Q: What does BLYP give for Ag1 Au8 Cu6 [R-3, No. 148] (remark: doubtful: it includes the strain energy of another functional's geometry)?
A: The energy of mixing from Au3Cu2 and Ag3Cu2 in the P-3m1 structure is -4.797 meV/atom.